orthorhombic carborundum [Pbca] / r2SCAN / bulk modulus B 224 GPa; vs experiment: SiC (β (cubic), F-43m): bulk modulus = 224 GPa
CaTh3CN3 [Pm-3m] / HSEsol / calculated density 9.64 g/cm3 / energy relative to the most stable decomposition products 50 meV atom⁻¹
Ag31Cu(SO4)8Te8 [R3] / r2SCAN / enthalpy of formation -0.75 eV per atom
cubic BaNbO3, double counting: following, kelvin: 600 / r²SCAN+DMFT at 600 K, paramagnetic / band gap of the paramagnetic state from DMFT 0.0 eV / m*/m_DFT from DMFT 1.26
triclinic BiF8Hg(001) surface [P-1], atoms: as cut / HSE06, as a correction to r²SCAN+rVV10 / ionization energy (HSE06) 11.60 eV / electron affinity χ calculated with HSE06 8.60 eV
chalcopyrite AgFeSe2 [I-42d] / r2SCAN / shear modulus μ 13 GPa / Young's modulus (Y) 37 GPa
CaSn [Cmcm] / PBEsol / bulk modulus B 42 GPa
thortveitite-type magnesium diarsenate / r²SCAN+rVV10 / computed minimum direct band gap 4.31 eV
rhombohedral Co7CuZr4 [R-3m] / r2SCAN / V/N 14.1 Å³/atom
tetragonal cupric chromite [I41/amd], start: r²SCAN+U / spin-polarised G₀W₀@r²SCAN+U / energy of the lowest unoccupied d state above the CBM (G0W0 from r2SCAN+U) 0.00 eV
Tl2CuVSe4 [C2/c] / r²SCAN+rVV10 / enthalpy of formation -0.60 eV per atom
tetragonal Cu15Ga16KTe32 [P-4] / HSEsol / enthalpy of formation -0.40 eV per atom
Cs3SnTe3 [C2/c] / DD-r²SCANH with spin-orbit coupling / excess of the smallest direct bandgap over the fundamental bandgap at the DD-r2SCANH level 0.00 eV
VFeSn [F-43m] / r2SCAN / bulk modulus B 94 GPa
TcB3O8 [P21] / HSE06 / computed E_gap 3.87 eV
rhombohedral Ge3MgSe6 [R3] / r²SCAN+rVV10 / shear modulus μ 20 GPa / Young's modulus (Y) 49 GPa